Simulation summary

Formula & Space group & Method & Result & observed \\
\hline
As$_2$Se$_2$S & C2/m, no. 12 & rev-vdW-DF2 & mass per unit volume 4.86 g/cm³; energy relative to competing phases 10 meV atom⁻¹ & - \\
Ta$_4$C$_2$N & I4/mmm, no. 139 & DFT-r2SCAN & mass per unit volume 14.87 g/cm³; energy relative to competing phases 136 meV atom⁻¹; cohesion energy 8.17 eV atom⁻¹; DOS at E$_F$ 0.42 per eV per atom & - \\
NbTm$_3$O$_7$ & Amm2, no. 38 & DFT-PBE & mass per unit volume 8.23 g/cm³; energy relative to competing phases 53 meV atom⁻¹ & - \\
Ag$_2$YbEuSb$_2$ & P3m1, no. 156 & DFT-r2SCAN & mass per unit volume 8.49 g/cm³; energy relative to competing phases 3 meV atom⁻¹; cohesion energy 3.32 eV atom⁻¹; DOS at E$_F$ 0.18 per eV per atom & - \\
CsSbP$_2$O$_7$ & P1, no. 1 & DFT-r2SCAN & mass per unit volume 3.51 g/cm³; cohesion energy 4.89 eV atom⁻¹ & - \\
BeAl2C2 & P63/mmc & DFT-PBE & mass per unit volume 2.82 g/cm³; energy relative to competing phases 128 meV atom⁻¹; cohesion energy 5.27 eV atom⁻¹; DOS at E$_F$ 0.04 per eV per atom & - \\
FrSbPo$_2$ & R-3m, no. 166 & r2SCAN+rVV10 & mass per unit volume 7.46 g/cm³; energy relative to competing phases 50 meV atom⁻¹ & - \\
orthorhombic FeB$_4$ & - & DFT-r2SCAN & mass per unit volume 4.63 g/cm³; energy relative to competing phases 14 meV atom⁻¹; cohesion energy 5.98 eV atom⁻¹; DOS at E$_F$ 0.29 per eV per atom & - \\
Ba$_3$VO$_6$B & P2$_1$, no. 4 & r2SCAN+U & mass per unit volume 5.26 g/cm³; energy relative to competing phases 26 meV atom⁻¹ & - \\
RhAuRb$_2$Cl$_6$ & Fm-3m, no. 225 & r2SCAN+rVV10 & mass per unit volume 4.59 g/cm³; energy relative to competing phases 79 meV atom⁻¹; cohesion energy 3.23 eV atom⁻¹ & - \\
Cs$_4$SiSe$_4$ & I-42m, no. 121 & DFT-PBE & mass per unit volume 2.82 g/cm³; cohesion energy 3.05 eV atom⁻¹ & - \\
WTaTlO$_6$ & Imma, no. 74 & DFT-r2SCAN & mass per unit volume 7.96 g/cm³; energy relative to competing phases 19 meV atom⁻¹; cohesion energy 6.33 eV atom⁻¹ & - \\
Sb2S3 & C2/m & r2SCAN+rVV10 & mass per unit volume 4.43 g/cm³; energy relative to competing phases 69 meV atom⁻¹; cohesion energy 3.21 eV atom⁻¹ & Sb2S3 (Pnma): density 4.562 g/cm³, cohesive energy 3.12 eV per atom (heats of formation) \\
MnNiF$_4$ & Pmc2$_1$, no. 26 & r2SCAN+U & mass per unit volume 4.18 g/cm³ & - \\
SnPt$_2$Mg$_2$ & P-3m1, no. 164 & DFT-PBE & mass per unit volume 9.42 g/cm³; cohesion energy 4.10 eV atom⁻¹; DOS at E$_F$ 0.40 per eV per atom & - \\
V$_5$O$_4$F$_2$ & P-3m1, no. 164 & r2SCAN+U+rVV10 & mass per unit volume 5.14 g/cm³; energy relative to competing phases 35 meV atom⁻¹ & - \\
Li2Sc5Ag & P-6m2 & DFT-PBE & mass per unit volume 3.18 g/cm³; energy relative to competing phases 100 meV atom⁻¹; cohesion energy 3.27 eV atom⁻¹; DOS at E$_F$ 1.14 per eV per atom & - \\
CuBiRaS$_3$ & P4/nmm, no. 129 & DFT-r2SCAN & mass per unit volume 6.64 g/cm³; energy relative to competing phases 63 meV atom⁻¹; cohesion energy 3.74 eV atom⁻¹ & - \\
AuKBr$_2$ & I4/mcm, no. 140 & r2SCAN+rVV10 & mass per unit volume 5.34 g/cm³; cohesion energy 2.94 eV atom⁻¹ & - \\
MnK$_3$O$_4$ & I-42m, no. 121 & r2SCAN+U & mass per unit volume 2.69 g/cm³ & MnK3O4 (phase not stated): density 2.78 g/cm³ \\
FeAgCl$_3$ & Cmcm, no. 63 & DFT-r2SCAN & mass per unit volume 4.46 g/cm³; energy relative to competing phases 33 meV atom⁻¹; cohesion energy 3.17 eV atom⁻¹ & - \\
AuCuNa$_4$As$_2$ & C2/m, no. 12 & DFT-r2SCAN & mass per unit volume 4.87 g/cm³; energy relative to competing phases -11 meV atom⁻¹; cohesion energy 2.71 eV atom⁻¹ & - \\
Al$_3$VO$_{12}$H$_{12}$ & R-3, no. 148 & r2SCAN+rVV10 & mass per unit volume 2.86 g/cm³; energy relative to competing phases 4 meV atom⁻¹; cohesion energy 4.66 eV atom⁻¹ & - \\
NiMn12Cl20F6 & P-3 & r2SCAN+U+rVV10 & mass per unit volume 3.11 g/cm³; energy relative to competing phases 44 meV atom⁻¹ & - \\
PaRbS$_3$ & Cmcm, no. 63 & DFT-r2SCAN & mass per unit volume 4.76 g/cm³; energy relative to competing phases 8 meV atom⁻¹; cohesion energy 5.01 eV atom⁻¹ & - \\
OsRb$_2$O$_2$Cl$_4$ & I4/mmm, no. 139 & r2SCAN+rVV10 & mass per unit volume 4.02 g/cm³; energy relative to competing phases 4 meV atom⁻¹; cohesion energy 3.90 eV atom⁻¹ & - \\
SbI3 & Pnma & r2SCAN+rVV10 & mass per unit volume 5.01 g/cm³; energy relative to competing phases 42 meV atom⁻¹; cohesion energy 2.11 eV atom⁻¹ & SbI3 (R-3): cohesive energy 1.73 eV per atom (heats of formation); SbI3 (hexagonal, R-3): density 4.917 g/cm³ (290 K) \\
AuMn$_2$Cs$_3$O$_4$ & Pmna, no. 53 & DFT-r2SCAN & mass per unit volume 4.27 g/cm³; energy relative to competing phases 155 meV atom⁻¹; cohesion energy 3.81 eV atom⁻¹ & - \\
ScGdO$_3$ & Pnma, no. 62 & DFT-PBE & mass per unit volume 6.52 g/cm³; energy relative to competing phases 16 meV atom⁻¹; cohesion energy 6.93 eV atom⁻¹ & density 6.638 g/cm³ (perovskite, from unit-cell volume) \\
CoNiKSe$_3$ & C222$_1$, no. 20 & DFT-r2SCAN & mass per unit volume 4.54 g/cm³; energy relative to competing phases 76 meV atom⁻¹; cohesion energy 3.53 eV atom⁻¹; DOS at E$_F$ 0.33 per eV per atom & - \\
Ru$_2$GeSi & P2$_1$, no. 4 & DFT-r2SCAN & mass per unit volume 9.20 g/cm³; energy relative to competing phases 18 meV atom⁻¹; cohesion energy 5.73 eV atom⁻¹ & - \\
Sn$_2$P$_2$S$_6$ & C2/c, no. 15 & r2SCAN+rVV10 & mass per unit volume 3.28 g/cm³; cohesion energy 3.66 eV atom⁻¹ & Sn2P2S6 (Pc): density 3.54 g/cm³ (298 K) \\